Computed values

crystal, symmetry, case, method, remark, result
NaCl, Fm-3m, "in shear on (111) along [11-2], other stresses relaxed", r²SCAN, -, strain normal to the plane (at 1.4% shear strain) 0.0 %; strain normal to the plane (at 3.5% shear strain) 0.2 %; strain normal to the plane (at 7% shear strain) 0.6 %; strain normal to the plane (at 10.5% shear strain) 1.3 %; strain normal to the plane (at 14% shear strain) 2.2 %; strain normal to the plane (at 17.5% shear strain) 3.3 %
scandium trialuminide (Al3Sc), Pm-3m, "L12 structure, in shear on (001) along [110], other stresses relaxed", r²SCAN, -, strain normal to the plane (at 1.4% shear strain) 0.0 %; strain normal to the plane (at 3.5% shear strain) 0.1 %; strain normal to the plane (at 7% shear strain) 0.4 %; strain normal to the plane (at 10.5% shear strain) 1.1 %; strain normal to the plane (at 14% shear strain) 2.2 %; strain normal to the plane (at 17.5% shear strain) 4.1 %
niobium nitride (NbN), Fm-3m, "in biaxial tension in (110), equal strains in the plane, free along its normal", r²SCAN, "in r2SCAN the structure is unstable, or nearly so, even before it's strained", strain normal to the plane (at 0.8% biaxial strain) -0.8 %; strain normal to the plane (at 2% biaxial strain) -1.8 %; strain normal to the plane (at 4% biaxial strain) -3.4 %; strain normal to the plane (at 6% biaxial strain) -5.2 %; strain normal to the plane (at 7% biaxial strain) -6.1 %; strain normal to the plane (at 7.5% biaxial strain) -6.7 %
silicon carbide (SiC), F-43m, "in shear on (001) along [110], other stresses relaxed", r²SCAN, -, strain normal to the plane (at 21% shear strain) 4.1 %; strain normal to the plane (at 24.5% shear strain) 5.3 %; strain normal to the plane (at 28% shear strain) 6.8 %; strain normal to the plane (at 28.5% shear strain) 7.1 %; strain normal to the plane (at 28.9% shear strain) 7.3 %
gallium antimonide (GaSb), F-43m, "in shear on (110) along [001], other stresses relaxed", r²SCAN, -, strain normal to the plane (at 1.4% shear strain) 0.0 %; strain normal to the plane (at 3.5% shear strain) 0.0 %; strain normal to the plane (at 7% shear strain) 0.1 %; strain normal to the plane (at 10.5% shear strain) 0.1 %; strain normal to the plane (at 14% shear strain) 0.2 %; strain normal to the plane (at 17.5% shear strain) 0.3 %